Simulation summary

compound; symmetry; system; functional; remark; density of states within about 0.4 eV of the Fermi level [states/eV per atom]
orthorhombic W3Ge2Si4; Fmm2, #42; neutral vacant Ge site (Va_Ge), 27-atom supercell; PBEsol; -; 0.346
A15 triniobium germanide; -; -; LDA; doubtful: the average over energy may be far from the value at the Fermi level itself, and can even change the other way; 1.007